Simulation summary

K2NaLiTeSe (I2_12_12_1)
functional: AM05
remark: doubtful: it includes the strain energy of another functional's geometry
formation energy from the elements: -1.0 eV per atom

Mg7S2Se3Te2 (R3m)
functional: DFT (PBEsol)
formation energy from the elements: -1.1 eV per atom

Zr3Si3N8 (R-3m)
functional: HSE06 hybrid DFT
formation energy from the elements: -1.0 eV per atom

Ca2TiO4 (Pbam)
functional: DFT (PBEsol)
formation energy from the elements: -3.2 eV per atom

TaSi3C4 (R3m)
functional: rev-vdW-DF2
remark: doubtful: it includes the strain energy of another functional's geometry
formation energy from the elements: -0.1 eV per atom

RbScTe2 (P63/mmc)
functional: DFT (PBEsol)
formation energy from the elements: -1.2 eV per atom

SrAsH (P2_1/m)
functional: r2SCAN meta-GGA
formation energy from the elements: -0.9 eV per atom

Al5P3Sb2 (Imm2)
functional: SOGGA11
remark: doubtful: it includes the strain energy of another functional's geometry
formation energy from the elements: -0.5 eV per atom

MgSbS2Cl (C2/m)
functional: mBEEF
formation energy from the elements: -1.1 eV per atom

KScSe2 (R-3m)
functional: SevenNet-0+D3(BJ) (machine-learned potential)
formation energy from the elements: -1.7 eV per atom

Hf4Al2CN (P-3m1)
functional: DFT (PBEsol)
formation energy from the elements: -0.9 eV per atom

HfAu2Al (Fm-3m)
functional: DFT (PBEsol)
formation energy from the elements: -0.5 eV per atom

AuInTe2 (I-42d)
functional: vdW-DF2
formation energy from the elements: -0.2 eV per atom

Cd5ZnS2Te4 (P3m1)
functional: r2SCAN meta-GGA
formation energy from the elements: -0.6 eV per atom

Ti3Cu (Pm-3n)
functional: r2SCAN meta-GGA
formation energy from the elements: 0.0 eV per atom

tetragonal copper cadmium germanium selenide
functional: PBEsol+D3(BJ)
remark: doubtful: it includes the strain energy of another functional's geometry
formation energy from the elements: -0.2 eV per atom